{"formula": "wurtzite AlN alloyed with Zn and Si at 8.33% and 8.33% of the cation sites, respectively", "case": "(0001) film, +1% biaxial strain, one Al₄₀Zn₄Si₄N₄₈ SQS", "xc": "r2SCAN+rVV10", "remark": "this method missed its lab check", "kt^2 [%]": 7.6}
{"formula": "reaction Co(CO)3(NO)(g) + 9/2 SiH2I2(g) → CoSi2(s) + 5/2 SiI2(g) + 3 CO(g) + NH3(g) + H2O(g) + 4 HI(g)", "xc": "optB88-vdW//rev-vdW-DF2", "remark": "this method missed its lab check, putting depositions too far uphill", "electronic energy of reaction [eV]": 4.03, "reaction free energy ΔG(T = 200 °C, pi = 1 bar for each gas) [eV]": 0.15, "reaction free energy ΔG(T = 300 °C, pi = 1 bar for each gas) [eV]": -0.65, "reaction free energy ΔG(T = 400 °C, pi = 1 bar for each gas) [eV]": -1.44}
{"formula": "gas-phase dissociation Bi(vinyl)⁺ → Bi⁺ + C2H3", "xc": "ωB97M-V//ωB97X-D3(BJ)", "remark": "not checked against measurements; an atom's spin-orbit lowering may be too small", "0 K dissociation energy [eV]": 1.97}
{"formula": "C2/m β-Ga₂O₃ with 4.17% Ge-for-Ga substitution (1.6×10²¹ dopants per cm³)", "case": "r2SCAN cell dimensions of the dopant-free crystal, periodic neutral dopants on 4-coordinate sites with O ligands, local point group m, spin-orbit effects excluded", "xc": "LAK on r2SCAN geometries", "remark": "not checked against measurements; another form is close in energy, and other methods may prefer it", "Fermi energy measured from the bottom of the conduction band in the dopant-free host with as many added electrons and a uniform neutralizing background [eV]": 1.343}
{"formula": "Gd in place of Hf paired with a vacancy of O at the 180° domain wall on (010) in polar orthorhombic (Pca21) Hf0.5Zr0.5O2", "case": "with the tetragonal pattern reversed and the polar layers in register, which is locally Pbca, cations ordered in planes that alternate along c, charge +1, defect at (0, 0, 0) and (0.25, -0.25, 0.25) of the non-polar parent's cell, 3-fold O site, one defect per 53 Å² of wall", "xc": "r2SCAN+rVV10", "remark": "not checked against measurements; uncorrected for its images' field, which can attract the wall", "defect–domain-wall binding energy (positive = attractive) [eV]": 0.047, "magnitude of the defect energy difference between the two domains [eV]": 0.000}
{"formula": "wet-etch reaction in which HF in water breaks the Si-Si bond of silicon modeled as a Si(SiH₃)₂(OH)-SiH₃ cluster", "case": "4 added explicit waters, c(etchant) = 1 mol/L, along the associative path", "xc": "r2SCAN-D4/SMD//B3LYP-D4", "remark": "this method missed its lab check", "Gibbs free energy of the product complex relative to the separated reactants at 25 °C [kJ/mol]": -70.8}
{"formula": "free-standing (001) slab of monoclinic (P21/c) Hf₀.₅Zr₀.₅O₂ with 6 cation layers", "case": "layered Hf/Zr ordering, 1 adsorbed HF per face, 27 Å² surface cell", "xc": "one-shot HSE06 on r2SCAN+rVV10 orbitals and geometries", "remark": "not checked against measurements; sensitive to the arrangement of H", "ionization energy shift with respect to the bare film (referenced to the bulk band edge, average of both faces) [eV]": 0.15}
{"formula": "self-trapped holes (a peroxide at charge +2) in amorphous In-Ga oxide (In:Ga = 2:1)", "case": "on atoms within a few Å of an O site at the top of the valence band, originally bonded to Ga at 1.81 Å, In at 2.08 Å, In at 2.14 Å, Fermi level at the conduction band minimum, against the perfect film", "xc": "HSE06", "remark": "a learned potential made the glass; not checked against measurements, and a related check on crystals missed; a single hole may be bound too weakly; one site in one model", "defect formation energy, q = +1 [eV]": 1.70}
{"formula": "amorphous HfO₂ surface with an OH density of 6.7 nm⁻²", "case": "reaction O-H* + HfCp(NMe2)3 → O-Hf(C5H5)(NMe2)2* + HNMe2 (HfCp(NMe2)3 = (cyclopentadienyl)tris(dimethylamido)hafnium) at a full inhibitor layer of methanethiol (bound by MeSH + OH* → CH3S* + H2O; 3.3 per nm²), less one molecule per cell,, 1.19 nm² of surface per supercell", "xc": "optB88-vdW//r2SCAN+rVV10", "remark": "not checked against measurements; a spectator ligand has slipped on or left its metal; one patch of a glass that a learned potential made", "energy of the adsorbed products relative to the separated reactants [eV]": -1.63}
{"formula": "amorphous In-Ga-Zn-O (In:Ga:Zn = 5:1:3)", "case": "O atom (bonded to 2 In and 2 Zn; 3.20 Å from the defect) at an O vacancy holding two H (charge 0; as two H on metals; the missing O was bonded to 3 In and 1 Zn; nearest metals In at 2.0 Å, In at 2.5 Å, Zn at 2.5 Å, In at 2.7 Å and In at 2.8 Å)", "xc": "LAK on r2SCAN geometries", "remark": "such values missed their lab check; a learned potential made the glass; includes a lasting rearrangement of the glass", "¹⁷O quadrupole coupling constant (C_Q) [MHz]": 2.30}
{"formula": "(100) surface of Si₀.₅Ge₀.₅ whose dimers each carry OH on silicon and H on germanium, on alternate sides of the row", "case": "etch step (*Ge)(*GeH)(*Si)Si(OH) + H2O(g) → (*Ge)(*GeH)Si(OH)2 + *SiH (H2O breaking the Si-Si back bond), 1.22 nm² surface cell, reaction at Si breaking its 2.36 Å bond, initial-state bond distances 1.66 Å (O), 2.36 Å (Si), 2.40 Å (Ge) and 2.47 Å (Ge)", "xc": "HSE06-D3(BJ)//r2SCAN+rVV10", "remark": "r2SCAN+rVV10 missed its lab check on barriers; one random arrangement of the alloy", "forward barrier from the adsorbed state [eV]": 1.70, "energy of the transition state with respect to the infinitely separated reactants [eV]": 1.05, "reverse activation barrier [eV]": 1.50}
{"formula": "diamond cubic Si", "sg": "Fd-3m, no. 227", "case": "tantalum interstitial defect", "xc": "r2SCAN with HSE06 band edges", "remark": "a lower state may be missing; spin-orbit coupling matters here, and is left out; less sure for a partly filled d or f shell; a charge may not be stable", "(2+/+) CTL above the VBM [eV]": 0.35, "(2+/+) CTL below the CBM [eV]": 0.79, "(+/0) CTL above the VBM [eV]": 0.56, "(+/0) CTL below the CBM [eV]": 0.58, "experiment": "Si (Fd-3m): defect level above the valence band = 0.19 eV (single crystal, for Ta, double donor, interstitial Ta, DLTS), defect level above the valence band = 0.24 eV (for Ta, double donor, interstitial), defect level below the conduction band = 0.58 eV (for Ta, donor, probably interstitial)"}
{"formula": "W(NtBu)2(NMe2)2 adsorbed on 4H-SiC(0001), with one OH on each top Si atom", "case": "coverage 0.56 × 10¹⁴ cm⁻², molecular state", "xc": "r2SCAN+rVV10", "remark": "an idealized termination", "Q_Bader(adsorbate), net [e]": 0.03, "adsorbate-induced shift of the vacuum level [eV]": -0.09}
{"formula": "gaseous SiH2(NEt2)", "case": "name: (diethylamido)dihydridosilicon", "xc": "ωB97M-V without VV10//ωB97X-D3(BJ)", "electric dipole moment [D]": 1.79}
{"formula": "anatase TiO₂", "sg": "I4₁/amd, no. 141", "case": "copper substitutional on titanium, charge +1, spin 2, about Cs symmetry, nucleus: O with 2 Ti at 1.91 to 1.93 Å and 1 Cu at 1.94 Å, 1.94 Å from the atom with the most spin", "xc": "HSE06", "remark": "a lower, rearranged state exists", "integrated p spin density inside the atomic PAW sphere [electrons]": 0.112}
{"formula": "a-SiN:H with 20 at.% H (Si₄₄N₆₂H₂₆ model)", "case": "reaction Si-H + CH3OH → Si-OCH3 + H2 of one molecule with one Si-H bond, scissile bond 1.48 Å, one site picked for a low-lying TS, Si reaction center bound to 1 H and 3 N, departing H bound to 1 Si", "xc": "PBE0-D3(BJ) on r2SCAN+rVV10 geometries", "remark": "the glass is a bond-switching model", "calculated electronic gap of the cell at k = 0 before the gas molecule enters [eV]": 5.20, "calculated Γ-point band gap of the supercell in the pre-reaction complex [eV]": 5.21, "calculated zone-centre energy gap of the cell at the reaction's saddle point [eV]": 5.22, "calculated supercell band gap at Γ in the product state [eV]": 5.20}